Computed values

[rev-vdW-DF2//r2SCAN+rVV10] a-SiO2 (4.1 OH/nm²), reaction O-H* + Hf(NMe2)4 → O-Hf(NMe2)3* + HNMe2 (Hf(NMe2)4 = tetrakis(dimethylamido)hafnium) at a full inhibitor layer of benzotriazole (bound by benzotriazole + OH* → C6H4N3* + H2O; 2.1 per nm²), 1.45 nm² supercell (remark: not checked against measurements; one patch of a glass that a learned potential made; the slab has a lower form): transition-state energy (relative to the separated reactants) = -0.06 eV, activation barrier (from the adsorbed state) = 0.72 eV, reaction energy (from the separated reactants to the adsorbed products) = -1.73 eV, reaction energy (from the separated reactants to the separated products) = -1.20 eV